{"compound": "tetragonal BaYTe2F", "space_group": "#123", "method": "DFT-r2SCAN", "harmonic mean of the directional hole effective masses [mₑ]": 0.401}
{"compound": "tetragonal ordered Sc0.25Ga0.5Al0.25N", "space_group": "#82", "method": "DFT (LDA)", "harmonic mean of the directional hole effective masses [mₑ]": 2.566}
{"compound": "Cu2CdSiS3Se", "space_group": "Cm", "method": "r²SCAN+rVV10", "harmonic mean of the directional hole effective masses [mₑ]": 0.525}
{"compound": "In2BiSbO8", "space_group": "Immm", "method": "DFT-r2SCAN", "harmonic mean of the directional hole effective masses [mₑ]": 1.540}